polar orthorhombic (Pca21) HfO2, coherently strained (111) film, -1% biaxial, single ferroelectric domain, 1-axis long, 3-axis parallel to the fluorite-referenced polarization by PBEsol (remark: not checked against measurements) → piezoelectric constant d33,f of a clamped film (along its normal) -2.10 pm/V
Si(110), with one H on each top Si atom, etch step (*Si)(*SiH)2SiF + HCl(g) → (*Si)(*SiH)SiClF + *SiH2 (HCl breaking the Si-Si chain bond), 1.25 nm² cell by HSE06-D3(BJ)//r2SCAN+rVV10 (remark: not checked against measurements) → adsorption energy before reaction (negative if bound) -0.24 eV, reaction energy (from the separated reactants to the product) 0.10 eV
non-crystalline SiO2 with 4.1 surface OH groups per square nanometer, tris(dimethylamino)silane adsorbed on a full inhibitor layer of (dimethylamino)trimethylsilane (bound by SiMe3(NMe2) + H* → SiC3H9* + C2H7N; 2.8 per nm²), 1.45 nm² periodic slab model by rev-vdW-DF2//r2SCAN+rVV10 (remark: not checked against measurements; one patch of a glass that a learned potential made; the slab has a lower form) → molecular adsorption energy (negative if bound) -0.56 eV
amorphous InGaZnO4 of low density (5.24 g/cm³), O atom (bonded to 2 In and 1 Zn; 3.88 Å from the defect) at interstitial H (charge -1; as a hydroxyl; nearest metals In at 2.6 Å, In at 2.6 Å, Ga at 2.7 Å, Ga at 2.8 Å and In at 2.8 Å) by LAK on r2SCAN geometries (remark: such values missed their lab check; a learned potential made the glass; metals trap two of the electrons, and in HSE06 such forms are almost never as stable as charge +1) → quadrupole coupling C_Q of ¹⁷O 3.89 MHz